* Sc4Mo2C3S3 (space group C2/c): r2SCAN nearest neighbours (Mo–C) 2.08 Å, nearest neighbours (Sc–C) 2.29 Å, nearest neighbours (Sc–S) 2.57 Å
* BaSr4Fe5O15 (space group P4/mmm): r2SCAN+U nearest neighbours (Fe–O) 1.90 Å, nearest neighbours (Sr–O) 2.70 Å, nearest neighbours (Ba–O) 2.74 Å
* Mg2ZnSi (space group Amm2): r2SCAN nearest neighbours (Zn–Si) 2.41 Å, nearest neighbours (Mg–Zn) 2.71 Å, nearest neighbours (Mg–Si) 2.73 Å
* ZrTi5 (space group P-62m): r2SCAN nearest neighbours (Ti–Ti) 2.89 Å, nearest neighbours (Zr–Ti) 2.99 Å
* Y6Ga2S3 (space group C2/m): r2SCAN nearest neighbours (Y–S) 2.79 Å, nearest neighbours (Y–Ga) 2.86 Å
* Mg3Mn2Ga7 (space group C2/c): r2SCAN nearest neighbours (Mn–Ga) 2.47 Å, nearest neighbours (Ga–Ga) 2.52 Å, nearest neighbours (Mg–Mn) 2.76 Å
* SrBi3O4Cl3 (space group I4mm): r2SCAN+rVV10 nearest neighbours (Bi–O) 2.19 Å, nearest neighbours (Sr–O) 2.47 Å, nearest neighbours (Bi–Cl) 3.02 Å, nearest neighbours (Sr–Cl) 3.06 Å
* germanium diiodide (space group P63mc): r2SCAN+rVV10 nearest neighbours (Ge–I) 3.00 Å
* K2LiVF6 (space group Fm-3m): r2SCAN+U nearest neighbours (V–F) 1.94 Å, nearest neighbours (Li–F) 2.05 Å, nearest neighbours (K–F) 2.83 Å
* Zr6ZnGa5 (space group Immm): r2SCAN nearest neighbours (Zr–Ga) 2.91 Å, nearest neighbours (Zr–Zn) 2.95 Å
* Li3CeS3 (space group R-3): r2SCAN nearest neighbours (Li–S) 2.46 Å, nearest neighbours (Ce–S) 2.84 Å
* MnO3Cl (space group Cmc21): r2SCAN+rVV10 nearest neighbours (Mn–O) 1.56 Å, nearest neighbours (Mn–Cl) 2.08 Å
* ScTi (space group Pmmn): r2SCAN nearest neighbours (Ti–Ti) 2.84 Å, nearest neighbours (Sc–Sc) 3.07 Å, nearest neighbours (Sc–Ti) 3.07 Å
* YTa2Ga2 (space group I4/mmm): r2SCAN nearest neighbours (Ga–Ga) 2.44 Å, nearest neighbours (Ta–Ga) 2.71 Å, nearest neighbours (Y–Ga) 3.09 Å
* CaPt4Sn (space group F-43m): r2SCAN nearest neighbours (Pt–Pt) 2.69 Å, nearest neighbours (Pt–Sn) 3.15 Å, nearest neighbours (Ca–Pt) 3.16 Å
* TiPtZn (space group P63/mmc): r2SCAN nearest neighbours (Pt–Zn) 2.54 Å, nearest neighbours (Ti–Ti) 2.66 Å
* NiRu2Ir3 (space group P21/m): r2SCAN nearest neighbours (Ru–Ir) 2.61 Å, nearest neighbours (Ni–Ir) 2.65 Å
* V2Pd5Pt (space group Pbam): r2SCAN nearest neighbours (V–Pt) 2.69 Å, nearest neighbours (V–Pd) 2.72 Å, nearest neighbours (Pd–Pd) 2.73 Å
* La2Rh4Ga3Ge (space group P-4m2): r2SCAN nearest neighbours (Rh–Ga) 2.50 Å, nearest neighbours (Rh–Ge) 2.50 Å, nearest neighbours (La–Rh) 3.23 Å
* YScPd2 (space group P4/mmm): r2SCAN nearest neighbours (Sc–Pd) 2.95 Å, nearest neighbours (Y–Pd) 2.95 Å
* Y2TiIr4P3 (space group P-4m2): r2SCAN nearest neighbours (Ir–P) 2.30 Å, nearest neighbours (Ti–Ir) 2.48 Å, nearest neighbours (Y–P) 3.00 Å
* BaCo2Si2O7 (space group C2/c): r2SCAN+U nearest neighbours (Si–O) 1.61 Å, nearest neighbours (Co–O) 1.97 Å, nearest neighbours (Ba–O) 2.69 Å
* MgCu2In2 (space group Pmmn): r2SCAN nearest neighbours (Cu–In) 2.67 Å, nearest neighbours (Mg–Cu) 2.67 Å
* BaNb3S6 (space group P63/mcm): r2SCAN nearest neighbours (Nb–S) 2.48 Å, nearest neighbours (Ba–S) 3.12 Å
* K2NaCuCl5 (space group Cmc21): r2SCAN+U+rVV10 nearest neighbours (Cu–Cl) 2.29 Å, nearest neighbours (Na–Cl) 2.70 Å, nearest neighbours (K–Cl) 2.96 Å
* CrMnRuSi (space group Imm2): r2SCAN nearest neighbours (Cr–Mn) 2.50 Å, nearest neighbours (Mn–Si) 2.57 Å, nearest neighbours (Ru–Si) 2.58 Å
* NaAc2OsO6 (space group P21/c): r2SCAN nearest neighbours (Os–O) 1.97 Å, nearest neighbours (Na–O) 2.26 Å, nearest neighbours (Ac–O) 2.50 Å
* SrIrCl6 (space group C2/m): r2SCAN+rVV10 nearest neighbours (Ir–Cl) 2.28 Å, nearest neighbours (Sr–Cl) 3.07 Å
* CrTaNbO6 (space group P42nm): r2SCAN+U nearest neighbours (Cr–O) 1.97 Å, nearest neighbours (Ta–O) 1.97 Å, nearest neighbours (Nb–O) 2.01 Å
* C2H8BiGeNS4 (space group P21): r2SCAN+rVV10 nearest neighbours (N–H) 1.03 Å, nearest neighbours (H–C) 1.09 Å, nearest neighbours (Ge–S) 2.19 Å, nearest neighbours (Bi–S) 2.70 Å
* Hf2Pt3Cu (space group P4mm): r2SCAN nearest neighbours (Pt–Cu) 2.69 Å, nearest neighbours (Hf–Pt) 2.71 Å
* PbAl2S4 (space group Cccm): r2SCAN nearest neighbours (Al–S) 2.25 Å, nearest neighbours (Pb–S) 3.11 Å